First-principles data

crystal, space group, functional, remark, result, measured
rhombohedral Rh₃Gd, R-3m, r2SCAN, -, largest atomic magnetic moment 7.08 μB; J_s 1.16 T; magnitude of the spin polarisation of the Fermi-level density of states 8 %; ferromagnetic stabilization energy relative to the lowest competing magnetic order 7 meV per magnetic atom, -
BaRhF7, P-1, r2SCAN, the magnetic order is undecided, largest atomic magnetic moment 0.98 μB; J_s 0.00 T; ferromagnetic stabilization energy relative to the lowest competing magnetic order -1 meV per magnetic atom, -
CuSeO4, Cmcm, r2SCAN, -, largest atomic magnetic moment 0.70 μB; J_s 0.00 T; ferromagnetic stabilization energy relative to the lowest competing magnetic order -11 meV per magnetic atom, "CuSeO4 (Pnma): ordered moment 0.9 μB (for Cu, 7.2 K)"
monoclinic CoNiF₄, P2₁/c, r2SCAN, -, largest atomic magnetic moment 2.61 μB; J_s 0.00 T, -